Calculated properties

Within SevenNet-0 (machine-learned potential), Cs$_{2}$AgPbCl$_{6}$ (Fm-3m, #225) is found to have a bulk modulus of 21 GPa.
Ti$_{3}$Sn (Pmmn, #59) was studied in vdW-DF-cx (remark: doubtful: it includes the strain energy of another functional's geometry), where its formation energy per atom equals -0.32 eV per atom.
Within HSE06, the (10-10) surface of MnHfF6 (R-3) (6.7 Å film) (remark: doubtful) is found to have a γ$_{surf}$ of 0.37 J m⁻².
The (110) surface of NbV$_{4}$W$_{5}$ (P4/mmm, #123) (8.7 Å thick) was studied in GGA-PBEsol, where its γ$_{surf}$ equals 3.09 J m⁻².
Within r2SCAN+rVV10, a neutral vanadium-on-Ta antisite defect in ZrTaV$_{4}$ (F-43m, #216) (24-atom supercell, referenced to the pure elements) (remark: doubtful: it includes the strain energy of another functional's geometry) is found to have a formation enthalpy of 0.84 eV.
Within HSE06, Co$_{3}$Si$_{2}$Ge$_{2}$ (Cm, #8) (remark: doubtful: the cell and its end members may not have kept one structure) is found to have an energy of mixing ΔE$_{mix}$ (reference states: Co$_{3}$Ge$_{4}$ and Co$_{3}$Si$_{4}$, both in space group C2/m) of 13.80 meV/atom.
A Sn dopant on a Bi site in BaCuBi (P6$_{3}$/mmc, #194) (1/8 substitution) was studied in r²SCAN, where its substitution energy equals 0.58 eV.
Within r²SCAN, a neutral Ti interstitial in RbTi5Se8 (C2/m) (28-atom cell) is found to have an electronic density of states near the Fermi level (within about 0.4 eV) of 0.682 states/eV per atom.
The (10-10) surface of CaY$_{2}$Cu$_{6}$ (P6/mmm, #191) (12.5 Å thick) was studied in GGA-PBEsol, where its workfunction equals 3.81 eV.
Within vdW-DF2, the (110) surface of Pd3AuZn4 (P4/mmm) (8.2 Å film) (remark: doubtful: it includes the strain energy of another functional's geometry) is found to have a γ$_{surf}$ of 0.89 J m⁻².
The (010) surface of Y$_{3}$RhNi (P2$_{1}$/m, #11) (5.9 Å thick) was studied in GGA-PBEsol, where its calculated E$_{g}$ equals 0.00 eV.
Cd substituting for Au (site 1 of 3) in Au5Cu3 (Cmmm) (1 in 20) was studied in r²SCAN, where its substitution energy equals -0.31 eV.
Within TM, Pb4SnS2Se3 (Cm) (remark: doubtful: it includes the strain energy of another functional's geometry) is found to have a formation energy per atom of -0.55 eV per atom.
Within LDA, a neutral Y-on-Cu antisite defect in YPt$_{2}$Cu (P4/mmm, #123) (32-atom simulation cell) (remark: doubtful) is found to have an electronic density of states near the Fermi level (within about 0.4 eV) of 0.262 states/eV per atom.
Ag$_{9}$Cu (P4/m, #83) was studied in r2SCAN+D3(BJ)-ATM+SOC, where its electronic density of states near the Fermi level (within about 0.2 eV) equals 0.261 states/eV per atom.
Ru$_{3}$Co$_{3}$Ni$_{2}$Al$_{4}$ (P2/m, #10) was studied in r²SCAN, where its total magnetic moment per atom equals 0.31 μ_B/atom.